DFT results

DFT-PBEsol run on CaLa2AuAl3Ge2 (No. 38) finished: volume = 21.8 Å³/atom
DFT (LDA) run on barium gold indium germanide (BaAuInGe2) (No. 107) finished: formation energy = -0.52 eV/atom
DFT-PBEsol run on Pt2Ge2TeS (P21) finished: transverse speed of sound in a polycrystal = 2.630 km/s, elastic Debye temperature = 328.5 K
DFT-PBEsol run on HfMo5Ga2 (P-4m2) finished: elastic constant C33 = 377.0 GPa, elastic constant C44 = 85.47 GPa, Poisson's ratio (Hill average) = 0.291, longitudinal speed of sound in a polycrystal = 5.803 km/s, transverse speed of sound in a polycrystal = 3.149 km/s, elastic Debye temperature = 420.0 K
DFT-PBEsol run on NaLi2Se2S7 (Imm2) finished: density of states within about 0.4 eV of the Fermi level = 0.241 states/eV per atom, highest zone-centre vibration of the computed cell = 517.6 cm⁻¹
optB86b-vdW run on iron aluminum silicide (Fe2AlSi2) (No. 164) finished: theoretical band gap = 0.00 eV
r2SCAN+SOC run on calcium lutetium selenide (CaLuSe2) (No. 166) finished: theoretical band gap = 0.00 eV
DFT (r2SCAN) run on GaAl2As2P (No. 119) finished: electron effective mass = 0.34 m_e
DFT (r2SCAN) run on BaScLiSSe2 (No. 63), biaxially strained by +2% in the (100) plane finished: lattice constant a = 4.047 Å, lattice constant b = 14.04 Å, lattice constant c = 10.22 Å, density = 4.337 g/cm³, mean distance to the nearest neighbour = 2.596 Å, shortest distance from S to its first shell of neighbours = 2.363 Å
SCAN+rVV10 run on Ni5SiAs (No. 123) finished: volume = 11.3 Å³/atom
rVV10 run on ThOI2 (No. 8) finished: volume = 29.3 Å³/atom
vdW-DF3-opt2 run on indium aluminum phosphide (InAl4P5) (No. 160), biaxially strained by +0.5% in the (0001) plane finished: theoretical band gap = 1.14 eV